First-principles data

Mg7Zn2As2Te6 (P-4m2, No. 115)
functional: r2SCAN+rVV10
incompressibility: 43 GPa

alpha-zinc orthovanadate
functional: r2SCAN+U
elongation of the equilibrium crystal shape: 1.08
equilibrium morphology flatness: 1.1
dominant facet family's share of the equilibrium crystal shape (ECS) area: 41 %
average surface energy of the equilibrium crystal shape: 0.72 J/m^2
5 nm particle formation energy: -2.021 eV atom⁻¹
sphericity Ψ of the equilibrium particle shape: 0.93